Computed values

With r2SCAN, we obtain for Ca8H2As4O (space group I4/mmm, no. 139) a magnitude of e²qQ/h at the O site of 2.74 MHz and a highest nuclear quadrupole resonance frequency of oxygen of 0.821 MHz.